SrAl2C2 [P-3m1]
functional: r²SCAN+rVV10
electron density-of-states effective mass: 1.06 m0
minimum directional electron effective mass: 0.28 m0
electron effective mass in the heaviest direction: 0.99 m0
energy separation to the next conduction band at the CBM: 3.85 eV
hole DOS mass: 1.76 m0
hole effective mass in the lightest direction: 0.67 m0

sodium tungsten oxide NaW2O6 [Fm-3m, No. 225]
functional: DFT (r2SCAN)
minimum plasma energy over polarizations: 4.61 eV
solar absorptance of a flat surface: 41 %
quasi-static Q_LSPR (−ε1/ε2) at 633 nm: 1.70
reflectivity R(λ = 633 nm): 59 %
daylight transmittance at a film thickness of 10 nm: 97 %
variation of reflectance R with polarisation at 633 nm: 0 points

HoAsS4 [I41/acd]
functional: r²SCAN+rVV10
average volume per atom: 23.2 Å³/atom

tantalum tungsten carbide TaWC [P3m1, No. 156]
functional: linear response in PBEsol
electron-phonon coupling constant λ: 0.33

mercury cadmium sulfide HgCd3S4 [P-3m1, No. 164]
functional: r²SCAN+rVV10
formation energy: -0.46 eV/atom

ThRhAl [P-62m]
functional: DFT (r2SCAN)
average volume per atom: 20.5 Å³/atom

barium thorium nitride BaThN2 [P63/mmc, No. 194]
functional: DFT (r2SCAN)
formation energy: -1.43 eV/atom

CaCu4As2 [R-3m]
functional: DFT (r2SCAN)
total magnetic moment per atom: 0.00 Bohr magnetons per atom